crystal  symmetry  method  theoretical band gap [eV]
Ru4W3Ta2  P-3m1, trigonal  DFT-LDA  0.00